GGA-PBEsol predicts that P substituting for Se (PSe) (site 2 of 2) in Pb₆SSe₂Te₃ (space group P3m1, no. 156) (1/8 substitution) has a calculated largest E_g near the Fermi energy of 0.246 eV and a calculated E_LUMO − E_HOMO of 0.000 eV.
GGA-PBEsol gives the (010) surface of In3PSb2 (space group Cm) (20.1 Å film) a calculated bandgap of 0.30 eV.
SevenNet-0+D3(BJ) (machine-learned potential) predicts that Ag substituting for Ga in ZnGa2O4 (space group I41/amd) (1 in 8) has a ΔE_sub of 6.06 eV.
r²SCAN gives Al₂Mo₃TaW₂ (space group I4mm, no. 107) a density ρ of 11.68 g/cc, an average distance from each atom to its closest neighbor of 2.733 Å, a cell parameter a of 4.659 Å, a unit-cell edge length c of 11.66 Å, an average distance d_avg from Ta to the 14 nearest atoms of 2.931 Å and an average distance d_avg from Mo to the 14 nearest atoms of 2.927 Å.
r²SCAN gives K substituting for La in SrLaCu2Sb2 (space group P-3m1) (1 in 4) a cell parameter a of 4.476 Å, a unit-cell edge length c of 8.887 Å, a mean dopant-site bond length (CN = 12) of 3.371 Å and a relative change in volume per atom of 0.848 %.
HSE gives a film with its surfaces parallel to the (311) planes of purple gold (ca. 13 Å thick, outermost aluminum exchanged for indium) a DOS within ~0.2 eV of E_F of 0.392 states/eV per atom.
HSE12s predicts that the (110) surface of SrCaSi (space group F-43m) (5.2 Å film) has an ionization potential (IP) of 2.96 eV.
HSE gives a film with its surfaces parallel to the (010) planes of HgMgS₂ (ca. 9 Å thick, in the ordered crystal's own setting, outermost Hg sites occupied by Zn) an electron affinity χ of 3.79 eV.
HSEsol predicts that the GaPd₂Sr(101̄0) surface (space group P6₃/mmc, no. 194) (d_slab = 7.5 Å) (remark: doubtful) has a DOS within ~0.2 eV of E_F of 0.226 states/eV per atom.
HSE predicts that zinc fluorotitanate (space group P3̄1c, no. 163) has a calculated largest E_g near the Fermi energy of 6.781 eV and a calculated E_LUMO − E_HOMO of 6.781 eV.
r²SCAN predicts that the BiTiZn(100) surface (space group I4/mmm, no. 139) (d_slab = 12.5 Å) has an average distance from each atom to its closest neighbor of 2.812 Å, a slab thickness between the outermost nuclei of 10.89 Å and a shortest interatomic distance d_min of 2.690 Å.
r²SCAN gives the (001) surface of LiO2 (space group Pa-3) (4.8 Å film) (remark: doubtful) a shortest interatomic distance d_min of 1.328 Å.
r²SCAN predicts that the stannite copper cadmium germanium selenide(100) surface (space group I4̄2m, no. 121) (d_slab = 11.5 Å) has an electron affinity χ of 4.89 eV.
WC gives the PbSSeSn(101̄0) surface (space group R3̄m, no. 166) (d_slab = 6.0 Å) an ionization potential (IP) of 4.78 eV.
OFR2 gives Cd substituting for Sn (CdSn) in Al₅Ba₅Sn (space group P6̄m2, no. 187) (1/4 substitution) (remark: doubtful: it includes the strain energy of another functional's geometry) a ΔE_sub of 1.69 eV.
r²SCAN predicts that CuNiPd (space group I4mm, no. 107) has a cell parameter a of 2.674 Å, a unit-cell edge length c of 10.39 Å, a density ρ of 10.22 g/cc, an average distance from each atom to its closest neighbor of 2.511 Å and a shortest interatomic distance d_min of 2.472 Å.
GGA-PBEsol gives the (110) surface of Ti3WNi2 (space group P4/mmm) (8.7 Å film) a DOS within ~0.2 eV of E_F of 1.361 states/eV per atom.
HSEsol predicts that the CuHfP₂(101) surface (space group P4/nmm, no. 129) (d_slab = 9.9 Å) (remark: doubtful: it includes the strain energy of another functional's geometry) has a surface energy σ of 1.55 J/m^2.
GGA-PBEsol predicts that Br₂ClGeIRb₂ (space group Immm, no. 71) has an electron effective mass of 0.11 m_0.
r²SCAN gives the Hf₂N₅TiZr₂(110) surface (space group I4mm, no. 107) (d_slab = 4.5 Å) a DOS within ~0.2 eV of E_F of 0.467 states/eV per atom.
HSE12s predicts that the (010) surface of AgMnO4 (space group P21/c) (4.2 Å film) has a calculated bandgap of 2.26 eV.
HSE gives La5Ru3Al2 (space group I213) a calculated E_LUMO − E_HOMO of 0.000 eV.
MACE-MPA-0 (machine-learned potential) predicts that the neutral N self-interstitial (Nᵢ) in trithorium tetranitride (space group R3̄m, no. 166) (28-atom supercell, N-rich conditions) has a formation enthalpy of 1.72 eV.
GGA-PBEsol predicts that the TiVZn₄(110) surface (space group P4/mmm, no. 123) (d_slab = 3.8 Å) has an average distance from each atom to its closest neighbor of 2.552 Å, a slab thickness between the outermost nuclei of 2.093 Å and a shortest interatomic distance d_min of 2.403 Å.
GGA-PBEsol gives open-framework elemental silicon (Si24) (space group Cmcm, no. 63) a calculated largest E_g near the Fermi energy of 0.395 eV and a calculated E_LUMO − E_HOMO of 0.395 eV. As measured, Si (Cmcm) has a band gap of 1.3 eV (Si24, orthorhombic, direct, approximate value).
r²SCAN gives the (010) surface of VAu (space group P21/m) (5.5 Å film) a calculated bandgap of 0.00 eV.
HSE predicts that a (001) film of TiPdP (about 11 Å thick (on the ordered crystal's own axes)) has a calculated bandgap of 0.00 eV.
WC gives the (110) surface of MoIr2Al (space group P4/mmm) (6.0 Å film) a DOS within ~0.2 eV of E_F of 0.961 states/eV per atom.
DD-RSH-CAM predicts that MgTe (space group Cmc21) has a calculated bandgap of 3.67 eV. Experiment gives MgTe (phase not stated) a band gap of 3.5 eV (approximate value).
HSE gives a neutral missing Ga atom (VGa) in Al₂GaInN₄ (space group I4̄2m, no. 121) (32-atom supercell) a calculated E_LUMO − E_HOMO of 0.632 eV, a total spin moment per cell of 3 μ_B and a largest on-site spin moment of 0.567 μ_B.
LDA predicts that Ta substituting for Ti (TaTi) in CrGa₃Ti₄ (space group I4/mmm, no. 139) (1/16 substitution) has a DOS within ~0.4 eV of E_F of 0.746 states/eV per atom.
AM05 gives P substituting for Te (PTe) in Bi₃Pt₂Te (space group P3̄, no. 147) (1/6 substitution) (remark: doubtful: it includes the strain energy of another functional's geometry) a ΔE_sub of 0.50 eV.